alpha-aluminium oxide, pair made of interstitial hydrogen and a zirconium atom occupying an aluminum lattice site, charge +1, spin 1/2, about C1 symmetry, nucleus: H with 1 O at 1.59 Å and 1 Zr at 1.93 Å, part of the defect and with the most spin by HSE (remark: this charge is never the stable one) -> weakest principal component of the ¹H hyperfine interaction 1024 MHz, middle principal ¹H HFC value by magnitude 1029 MHz, largest-magnitude eigenvalue of A(¹H) 1064 MHz